formula, symmetry, system, method, remark, result
Au2ZnSnSTe3, Cm, -, r2SCAN, -, density of states within about 0.2 eV of the Fermi level 0.087 states/eV per atom
LiCuAl2Se4, "I-4, No. 82", -, PBEsol, without LO-TO splitting, top optical phonon 381 cm⁻¹
RuNO2F6, "Cmmm, No. 65", external pressure of 4.5 GPa, rVV10, doubtful: it relaxed to a cell whose proportions differ from the given one's by over 8%, net moment 0.30 μB per atom
MgPt2Ga, P4/mmm, -, HSE06, without LO-TO splitting, top optical phonon 303 cm⁻¹
Fe4Al3, "I4/mmm, No. 139", +3% axial strain in the [001] direction, PBEsol, -, volume 12.2 Å³ per atom
Sn5GeSi3C3, "Cm, No. 8", "(010) biaxial strain, ε = +1%", r2SCAN, -, longest distance from Si to its first shell of neighbours 2.639 Å; strain normal to the (010) plane -0.530 %
TlScF6, "R-3, No. 148", external pressure of 5 GPa, LDA, -, volume 12.2 Å³ per atom
GaAlNP, "P3m1, No. 156", -, PET-OMAD-S (machine-learned potential), -, energy of formation -0.54 eV per atom
MgCdZn4O6, "Pmm2, No. 25", -, r2SCAN, -, hole mass (harmonic mean over directions) 0.732 m_e
Cd2LaZn3, "P6/mmm, No. 191", -, HSE06, -, calculated band gap 0.00 eV
ScPtC2, P4/nmm, -, r2SCAN, -, volume 12.3 Å³ per atom
Nb3Al5, "Pmmm, No. 47", -, MACE-MPA-0 (machine-learned potential), -, bulk modulus 155 GPa